Simulation summary

| Compound | Space group | Theory | Formation energy [eV/atom] |
|---|---|---|---|
| W3Nb | Pmm2 | HSE06 | 0.15 |